Calculated properties

Compound, Space group, Case, Method, Remark, Number of unpaired electrons per defect of charge +2, Number of unpaired electrons per defect of charge +1, Number of unpaired electrons per defect of charge 0, "m_loc(Ta), q = +1, PAW-sphere projection [μ_B]", "m_loc(Ta), q = 0, PAW-sphere projection [μ_B]"
cubic InAl3As4, P-43m, "tantalum replacing aluminum (TaAl), an ordered alloy", DFT-r2SCAN, the spin is unsure, 0.0, 1, 2, 0.69, 1.22